First-principles data

formula & system & functional & remark & result \\
\hline
pair of neutral Ge and Rb atoms in vacuum & lowest electronic state found, relative to the separate atoms & scalar-relativistic LDA & not checked against measurements & energy relative to the separated atoms at R = 0.7 Å 589.9 eV; energy relative to the separated atoms at R = 0.8 Å 348.0 eV; energy relative to the separated atoms at R = 0.9 Å 217.9 eV; energy relative to the separated atoms at R = 1 Å 142.3 eV; energy relative to the separated atoms at R = 1.1 Å 94.95 eV; energy relative to the separated atoms at R = 1.2 Å 63.90 eV \\
an isolated pair of neutral Zn and Pb atoms & lowest electronic state found, relative to the separate atoms & scalar-relativistic Hartree-Fock & not checked against measurements; lacks spin-orbit coupling, which matters here & energy relative to the separated atoms at R = 1.1 Å 134.0 eV; energy relative to the separated atoms at R = 1.2 Å 85.50 eV; energy relative to the separated atoms at R = 1.3 Å 55.20 eV; energy relative to the separated atoms at R = 1.4 Å 36.10 eV; energy relative to the separated atoms at R = 1.5 Å 23.86 eV; energy relative to the separated atoms at R = 1.6 Å 15.89 eV \\
pair of neutral As and Hg atoms in vacuum & lowest electronic state found, relative to the separate atoms & scalar-relativistic ωB97M-V & not checked against measurements & energy relative to the separated atoms at R = 2.4 Å 0.341 eV; energy relative to the separated atoms at R = 2.6 Å 0.061 eV; energy relative to the separated atoms at R = 2.8 Å -0.032 eV \\
pair of neutral Zn and Kr atoms in vacuum & lowest electronic state found, relative to the separate atoms & scalar-relativistic r2SCAN & not checked against measurements & energy relative to the separated atoms at R = 2 Å 3.084 eV; energy relative to the separated atoms at R = 2.2 Å 1.729 eV; energy relative to the separated atoms at R = 2.4 Å 0.990 eV; energy relative to the separated atoms at R = 2.6 Å 0.568 eV; energy relative to the separated atoms at R = 2.8 Å 0.322 eV; energy relative to the separated atoms at R = 3 Å 0.178 eV \\
pair of neutral H and Cr atoms in vacuum & lowest electronic state found, relative to the separate atoms & scalar-relativistic r2SCAN & not checked against measurements & energy relative to the separated atoms at R = 0.6 Å 37.05 eV; energy relative to the separated atoms at R = 0.7 Å 21.71 eV; energy relative to the separated atoms at R = 0.8 Å 12.80 eV; energy relative to the separated atoms at R = 0.9 Å 7.251 eV; energy relative to the separated atoms at R = 1 Å 3.646 eV; energy relative to the separated atoms at R = 1.1 Å 1.278 eV \\
pair of neutral H and Mg atoms in vacuum & lowest electronic state found, relative to the separate atoms & scalar-relativistic PBE0 & not checked against measurements & energy relative to the separated atoms at R = 0.6 Å 29.05 eV; energy relative to the separated atoms at R = 0.7 Å 19.62 eV; energy relative to the separated atoms at R = 0.8 Å 12.98 eV; energy relative to the separated atoms at R = 0.9 Å 8.247 eV; energy relative to the separated atoms at R = 1 Å 4.902 eV; energy relative to the separated atoms at R = 1.1 Å 2.581 eV \\
pair of neutral Zr and Bi atoms in vacuum & lowest electronic state found, relative to the separate atoms & scalar-relativistic PBE0 & not checked against measurements & energy relative to the separated atoms at R = 0.8 Å 755.5 eV; energy relative to the separated atoms at R = 0.9 Å 467.0 eV; energy relative to the separated atoms at R = 1 Å 298.9 eV \\
pair of neutral Se and Ta atoms in vacuum & lowest electronic state found, relative to the separate atoms & scalar-relativistic ωB97M-V & not checked against measurements; lacks spin-orbit coupling, which matters here & energy relative to the separated atoms at R = 1 Å 193.7 eV; energy relative to the separated atoms at R = 1.1 Å 123.8 eV; energy relative to the separated atoms at R = 1.2 Å 80.03 eV; energy relative to the separated atoms at R = 1.3 Å 51.18 eV; energy relative to the separated atoms at R = 1.4 Å 32.18 eV; energy relative to the separated atoms at R = 1.5 Å 18.90 eV \\
pair of neutral Zn and Os atoms in vacuum & lowest electronic state found, relative to the separate atoms & scalar-relativistic ωB97M-V & not checked against measurements & energy relative to the separated atoms at R = 0.8 Å 447.3 eV; energy relative to the separated atoms at R = 0.9 Å 267.9 eV \\
an isolated pair of neutral Mo and Ru atoms & lowest electronic state found, relative to the separate atoms & scalar-relativistic MP2 & not checked against measurements & energy relative to the separated atoms at R = 0.45 Å 3682.1 eV; energy relative to the separated atoms at R = 0.5 Å 2668.5 eV; energy relative to the separated atoms at R = 0.6 Å 1513.5 eV; energy relative to the separated atoms at R = 0.7 Å 897.5 eV; energy relative to the separated atoms at R = 0.8 Å 525.8 eV; energy relative to the separated atoms at R = 0.9 Å 304.9 eV \\
pair of neutral Ar and Fe atoms in vacuum & lowest electronic state found, relative to the separate atoms & scalar-relativistic MP2 & not checked against measurements & energy relative to the separated atoms at R = 0.2 Å 8923.1 eV; energy relative to the separated atoms at R = 0.25 Å 5584.1 eV; energy relative to the separated atoms at R = 0.3 Å 3646.6 eV; energy relative to the separated atoms at R = 0.35 Å 2453.1 eV; energy relative to the separated atoms at R = 0.4 Å 1702.0 eV; energy relative to the separated atoms at R = 0.45 Å 1223.2 eV \\
an isolated pair of neutral He and Zr atoms & lowest electronic state found, relative to the separate atoms & scalar-relativistic Hartree-Fock & not checked against measurements & energy relative to the separated atoms at R = 0.07 Å 9538.5 eV; energy relative to the separated atoms at R = 0.1 Å 5581.2 eV; energy relative to the separated atoms at R = 0.125 Å 3871.8 eV; energy relative to the separated atoms at R = 0.15 Å 2806.9 eV; energy relative to the separated atoms at R = 0.2 Å 1627.7 eV; energy relative to the separated atoms at R = 0.25 Å 1048.7 eV \\